Within r2SCAN+rVV10, wurtzite AlN with O on 6.25% of the anion sites and compensating vacancies on 2.08% of the cation sites (stress-free, Al47N45O3 cell, single domain) (remark: not checked against measurements) is found to have an elastic tensor component C11 of 391 GPa, an elastic tensor component C12 of 135 GPa, an elastic tensor component C13 of 105 GPa, an elastic tensor component C33 of 365 GPa and an elastic tensor component C44 of 117 GPa. wurtzite Al0.67Sc0.33N with 2.08% Zn and 2.08% Si on the cation sublattice (stress-free, one quasi-random Al30Sc16SiZnN48 cell, single domain) was studied in HSE06 (remark: not checked against measurements), where its elastic tensor component C11 equals 313 GPa, its elastic tensor component C12 equals 148 GPa, its elastic tensor component C13 equals 133 GPa, its elastic tensor component C33 equals 209 GPa and its elastic tensor component C44 equals 102 GPa. Within r2SCAN, polar orthorhombic (Pca21) HfO2 with Sr on 3.12% of the cation sites and compensating vacancies on 1.56% of the O sites ((111) film at +2% biaxial strain, one quasi-random Hf31SrO63 cell, single domain, axis 1 the long one and 3 along the polarization as counted from fluorite) (remark: not checked against measurements) is found to have an elastic tensor component C11 of 259 GPa, an elastic tensor component C22 of 368 GPa, an elastic tensor component C33 of 369 GPa, an elastic tensor component C23 of 108 GPa, an elastic tensor component C13 of 63 GPa and an elastic tensor component C12 of 92 GPa. polar orthorhombic (Pca21) Hf0.5Zr0.5O2 with La on 12.5% of the cation sites and compensating vacancies on 3.12% of the O sites ((111) film at 0% biaxial strain, one quasi-random Hf14Zr14La4O62 cell, single domain, axis 1 the long one and 3 along the polarization as counted from fluorite) was studied in r2SCAN+rVV10 (remark: not checked against measurements), where its elastic tensor component C11 equals 298 GPa, its elastic tensor component C22 equals 348 GPa, its elastic tensor component C33 equals 355 GPa, its elastic tensor component C23 equals 139 GPa, its elastic tensor component C13 equals 135 GPa and its elastic tensor component C12 equals 119 GPa. Within LDA, wurtzite AlN with 12.5% Be and 12.5% Sn on the cation sublattice (stress-free, one quasi-random Al36Be6Sn6N48 cell, single domain) (remark: not checked against measurements) is found to have an elastic tensor component C11 of 361 GPa, an elastic tensor component C12 of 133 GPa, an elastic tensor component C13 of 111 GPa, an elastic tensor component C33 of 338 GPa and an elastic tensor component C44 of 103 GPa. Within PBEsol, Ti-alloyed polar Pca2₁ Hf0.5Zr0.5O2 with Ti on 12.5% of cation sites ((001) film at 0% biaxial strain, one quasi-random Hf14Zr14Ti4O64 cell, single domain, axis 1 the long one and 3 along the polarization as counted from fluorite) (remark: not checked against measurements) is found to have an elastic tensor component C11 of 293 GPa, an elastic tensor component C22 of 365 GPa, an elastic tensor component C33 of 355 GPa, an elastic tensor component C23 of 110 GPa, an elastic tensor component C13 of 71 GPa and an elastic tensor component C12 of 106 GPa. Within PBEsol, polar orthorhombic ZrO2 (space group Pca2₁) ((011) film at +2% biaxial strain, single domain, axis 1 the long one and 3 along the polarization as counted from fluorite) (remark: not checked against measurements) is found to have an elastic tensor component C11 of 274 GPa, an elastic tensor component C22 of 343 GPa, an elastic tensor component C33 of 344 GPa, an elastic tensor component C23 of 108 GPa, an elastic tensor component C13 of 74 GPa and an elastic tensor component C12 of 100 GPa. polar orthorhombic (Pca21) ZrO2 with Nb on 3.12% of the cation sites and N on 1.56% of the anion sites (stress-free, one quasi-random Zr31NbO63N cell, single domain, axis 1 the long one and 3 along the polarization as counted from fluorite) was studied in r2SCAN+rVV10 (remark: not checked against measurements), where its elastic tensor component C11 equals 371 GPa, its elastic tensor component C22 equals 387 GPa, its elastic tensor component C33 equals 378 GPa, its elastic tensor component C23 equals 126 GPa, its elastic tensor component C13 equals 108 GPa and its elastic tensor component C12 equals 142 GPa.